DFT results

Compound & System & Theory & Remark & Ground-state Bader charge of Ta [e] & Ta Bader charge (core-hole state, incl. hole charge) [e] & Difference between the highest and lowest initial-state Ta 4f7/2 shifts of like atoms [eV] \\
\hline
distorted, bare (100) slab of cubic TaN & surface Ta atom (bonded to 5 N, and to O of the adsorbate; 0.7 Å below the adsorbate-free surface's top heavy atom; one of 2 alike) beside intact adsorbed acetylacetone (enol), coverage = 0.65/nm2 & r2SCAN on r2SCAN+rVV10 geometries & the thin slab distorts; the surface is metastable, as it has a lower form; at best metastable, as a reacted form is lower & 2.01 & 1.50 & 0.07 \\